monoclinic Se (#12) was studied in PBE+D3(BJ), where its relative energy E$_{rel}$ (reference: P3121 structure) equals 98.41 meV per atom.